r2SCAN shifted to the HSE06 gap gives Cr2H6In3KO14 in R-3m, no. 166 a static index of refraction (electronic only) of 1.86, a high-frequency dielectric constant of 3.47, a n at 589 nm of 1.92, a long-wavelength Δn of 0.037, a double refraction for 589 nm light of 0.042 and an Abbe no. of 20.

r2SCAN+rVV10 gives Cs2PaNpSe6 in Fm-3m an E_form of -1.52 eV per atom.